compound & symmetry & case & theory & remark & result \\
\hline
Li2FeF4 & Fdd2 & - & r²SCAN+U & - & calculated density 3.20 g/cc; energy relative to competing phases 52 meV atom⁻¹ \\
Hf2Se5 & Cmcm & - & r²SCAN+rVV10 & - & calculated density 6.65 g/cc; energy relative to competing phases 69 meV atom⁻¹; cohesive energy per atom 5.10 eV per atom \\
Zn$_3$Be$_2$O$_5$ & Pmmm & - & r2SCAN & - & average volume per atom 9.6 Å^3/atom \\
FeRhAl2 & P4/mmm & (103) surface & r2SCAN & - & γ$_{surf}$ 2.01 J m⁻² \\
RuCrSr$_{2}$O$_{6}$ & P4/mcc, tetragonal & - & r²SCAN+U & - & average volume per atom 11.8 Å^3/atom \\
CaBe$_4$CN$_2$ & Amm2 & - & r2SCAN & - & computed band gap 1.68 eV \\
VAsO$_3$ & Pnma & - & r²SCAN+U & - & calculated density 5.31 g/cc; energy relative to competing phases 106 meV atom⁻¹ \\
Ba$_3$P$_2$F$_4$ & P4/mmm & - & r2SCAN & - & net magnetic moment μ 0.00 Bohr magnetons per atom \\
NdTh$_2$Sb$_3$Te & Cc & - & HSE06 & 4f levels left out & computed smallest valence-to-conduction band separation at the same k-point 0.52 eV \\
FeF$_4$ & Fdd2 & - & r²SCAN+U & - & bulk modulus K 33 GPa \\
RbAu & Cmcm & - & r2SCAN & - & formation energy -0.33 eV per atom \\
YPtB & P213 & - & r2SCAN & - & net magnetic moment μ 0.00 Bohr magnetons per atom \\
Ag2ScSbO5 & C2/c & - & r²SCAN+rVV10 & - & formation energy -1.77 eV per atom \\
LiMg$_2$Si$_4$N$_7$ & P2$_1$ & - & G0W0 from r²SCAN & - & computed direct bandgap E$_g$,dir (G0W0 with SOC) 7.16 eV; computed E$_g$,dir − E$_g$ (G0W0+SOC) 0.53 eV \\
CoRhAs & Pnma & - & PBEsol & - & net magnetic moment μ 0.00 Bohr magnetons per atom \\
Lu$_{10}$Mo$_3$Fe$_{15}$CoAl & R3m & - & r2SCAN & - & net magnetic moment μ 0.25 Bohr magnetons per atom \\
Y$_2$V$_2$Ge$_2$C & I4/mmm & double counting: fixed, bands: pbesol, kelvin: 600 & PBEsol+DMFT at 600 K with a fixed double counting, paramagnetic & - & E$_g$ (DMFT, paramagnetic) 0.0 eV; DMFT quasiparticle mass enhancement m*/m$_b$ 1.28; Sommerfeld coefficient γ per formula unit from DMFT 15.7 mJ/(mol K²); largest screened local moment along one axis from paramagnetic DMFT 0.40 μB; largest instantaneous local magnetic moment along one axis from DMFT 1.86 μB \\
Fe$_2$F$_7$ & Imma & - & r²SCAN+U & - & largest atomic magnetic moment 4.10 μB; J$_s$ 0.09 T; energy advantage of parallel spin alignment over the best alternative arrangement -52 meV per magnetic atom \\
BeMoO$_4$ & P$\bar{1}$ & - & HSE06 & - & computed smallest valence-to-conduction band separation at the same k-point 5.00 eV \\
LuRu & Pm$\bar{3}$m & (111) face & r2SCAN & - & work function Φ 3.72 eV \\
In$_2$B & P2$_1$/c & - & r2SCAN & - & calculated density 6.38 g/cc; cohesive energy per atom 3.60 eV per atom; total density of states (TDOS) at E$_F$ 0.26 per eV per atom \\
Ca$_5$Bi$_6$NiO$_{12}$Cl$_6$ & Pm & - & r2SCAN & - & calculated density 5.67 g/cc; energy relative to competing phases 37 meV atom⁻¹; cohesive energy per atom 4.40 eV per atom \\
HfW$_2$O$_6$ & P2$_1$/c & - & r2SCAN & - & formation energy -2.63 eV per atom \\
YAu$_3$S$_3$ & P6$_3$/mmc & - & r²SCAN+rVV10 & - & net magnetic moment μ 0.00 Bohr magnetons per atom \\